## α-cristobalite SiO2(101) with a single-silanol density of 4.9 nm⁻², band of the O-H stretch of hydrogen-bonded OH bonded to Hf and Si (one mode per cell) at the reacting site before the step O-HfCl3* + iPrOH → O-HfCl2(OiPr)* + HCl (earlier: HfCl4 binds at O-H and loses Cl as HCl), 1.6 nm² per periodic cell
r2SCAN+rVV10 results
mean bond distance of the stretching bonds: 0.978 Å
Cartesian harmonic force constant k coupling the two atoms along their bond: 42.9 eV/Å²
H-bond length d(H···O): 2.15 Å

## (0001) face of beta-Si3N4 carrying 6.0 OH sites and 6.0 NH sites per nm², band of the N-H stretch of hydrogen-bonded NH bonded to two Si (one mode per cell) at the reacting site before the step O-H* + SiMe3(NMe2) → O-SiMe3* + HNMe2, 1.5 nm² per periodic cell
PBEsol results
mean bond distance of the stretching bonds: 1.038 Å

## clean Si(001)-2×1, band of the Si-Cl stretch of Cl bonded to Si (one mode per cell) at the reacting site after the step SiH3Cl(g) → SiH2Cl* + H* (at neighbouring atoms of two dimers in one row (bare Si and bare Ge)), 2.4 nm² cell
rev-vdW-DF2 results
remark: the product may have lower forms
mean bond distance of the stretching bonds: 2.079 Å

## clean (111) surface of iridium, band of the antisymmetric C-H stretch of CH2 bonded to C and Ir (one mode per cell) at the reacting site after the step Pt(MeCp)Me3 → C9H15Pt* + H* (Pt(MeCp)Me3 dissociates at a C-H bond of the ring's methyl), 1.0 nm² per periodic cell
r2SCAN+rVV10 results
remark: the product may have lower forms
mean bond distance of the stretching bonds: 1.089 Å
Cartesian harmonic force constant k coupling the two atoms along their bond: 31.0 eV/Å²

## amorphous InGaZnO4 with 6.9 OH/nm², band of the antisymmetric Mo-O stretch of O bonded to Ga and Mo (mixed with the Ga-O stretch of O bonded to Ga and Mo; one mode per cell) at the reacting site after the step O-H* + O-MoO2Cl* → (O)2MoO2* + HCl (earlier: MoO2Cl2 binds at O-H and loses Cl as HCl), 1.2 nm² per periodic cell
r2SCAN+rVV10 results
remark: one small patch, and a learned potential made the glass; the product may have lower forms
mean bond distance of the stretching bonds: 1.848 Å
Cartesian harmonic force constant k coupling the two atoms along their bond: 24.6 eV/Å²
relative weight of the specified vibration in the band: 73 %

## clean (0001) surface of ruthenium, band of the W-Cl stretch of Cl bonded to Ru and W (mixed with the Ru-Cl stretch of Cl bonded to Ru and W; one mode per cell) at the reacting site after the step WCl5 → WCl4* + Cl*, 1.0 nm² per periodic cell
rev-vdW-DF2 results
remark: other bonds also changed, which the equation doesn't show; the product may have lower forms
mean bond distance of the stretching bonds: 2.376 Å

## bare Mo(110), band of the symmetric C-H stretch of CH2 bonded to C and three Mo (one mode per cell) at the reacting site before the step Et* → CH2=CH2* + H* (earlier: Et is adsorbed alone), 1.1 nm² cell
r2SCAN+rVV10 results
mean bond distance of the stretching bonds: 1.126 Å
Cartesian harmonic force constant k coupling the two atoms along their bond: 22.2 eV/Å²

## (-111) facet of monoclinic HfO2 hydroxylated to 2.3 terminal and 2.3 bridging OH sites per nm², band of the Al-O stretch of O bonded to Al and two Hf (mixed with the skeletal bend at Hf bonded to six O; one mode per cell) at the reacting site after the step O-H* + AlEt3 → O-AlEt2* + C2H6, 1.3 nm² per periodic cell
r2SCAN+rVV10 results
remark: the product may have lower forms
mean bond distance of the stretching bonds: 1.780 Å
Cartesian harmonic force constant k coupling the two atoms along their bond: 12.7 eV/Å²
relative weight of the specified vibration in the band: 53 %